r2SCAN+rVV10 run on VO2F (P21/c, #14) finished: lowest optical phonon frequency at Γ = 93 cm-1, wavenumber of the highest vibrational mode at the Brillouin zone center with TO–LO splitting = 1034 cm-1
r2SCAN+rVV10 run on Ra7SrO8 (P4/mmm) finished: lowest optical phonon frequency at Γ = -78 cm-1, wavenumber of the highest vibrational mode at the Brillouin zone center with TO–LO splitting = 467 cm-1